formula; system; method; remark; result
SiO2 on Si0.5Ge0.5(001) biaxially strained to the Si lattice constant; "O atom (bonded to 2 Si at 1.61 to 1.63 Å with an angle of 167°; 1.6 Å from the defect's centre; 0.4 Å into the amorphous SiO2 from the interface) at a Si dangling bond (backed by one Ge, one O and one Si) (charge 0; spin moment 1 μB; 0.7 Å into the Si0.5Ge0.5 from the interface) in a stack"; HSE06 ΔSCF; "atoms' shifts narrowly missed their lab check; one small model of the interface; the alloy is an ordered stand-in; the mean of any spin-split line"; XPS binding-energy shift of O 1s from the same atom's defect-free value -0.05 eV
Al2O3/Si(001); "O atom (bonded to 4 Al at 1.79 to 2.14 Å; 3.9 Å into the amorphous Al2O3 from the interface) in a stack"; PBEsol ΔSCF on HSE06 geometries; "atoms' shifts narrowly missed their lab check; one small model of the interface"; "O 1s binding energy shift relative to the average inside the amorphous Al2O3 -0.28 eV; O 1s binding-energy shift in the initial-state approximation, referenced to the mean line inside the amorphous Al2O3 layer -0.15 eV; screening contribution to the O 1s binding energy shift relative to the average in the amorphous Al2O3 interior -0.13 eV"